DFT (r2SCAN) run on Os₂Ba₃C₄ in Cmmm, No. 65 finished: volume = 23.9 Å³ per atom
DFT (r2SCAN) run on Zr2CN in R-3m finished: density ρ = 6.88 g/cm3, decomposition energy ΔEd (compound minus competing phases) = 8 meV atom⁻¹, cohesive energy (E_coh) = 7.47 eV/atom, DOS(EF) = 0.25 per eV per atom
DFT (r2SCAN) run on Sc₇N in R-3m, No. 166 finished: E_form = -0.48 eV/atom
r²SCAN+rVV10 run on Ga₃InS₆ in C2/m, No. 12 finished: density ρ = 3.98 g/cm3, decomposition energy ΔEd (compound minus competing phases) = 29 meV atom⁻¹, cohesive energy (E_coh) = 3.80 eV/atom
r²SCAN+DMFT at 600 K with a fixed double counting run on AlZnCo₆ in P4/mmm, No. 123, double counting: fixed, bands: r2scan, kelvin: 600 finished: magnetic-ion contribution to the states at the poorer edge of the DMFT gap (0 if there is no gap or a wide band sets it) = 0.00 %, average long-lived magnetic moment of the Co atoms from DMFT = 0.77 μ_B
DFT (r2SCAN) run on CoFeMg₂Ge₂ in P-4m2, No. 115 finished: E_form = -0.17 eV/atom
DFT (r2SCAN) run on Os₂Ce in Fd-3m, No. 227 finished: bulk modulus B = 221 GPa
DFT (r2SCAN) run on KAl2SbO6 in Cmcm finished: total magnetic moment per atom = 0.00 μB per atom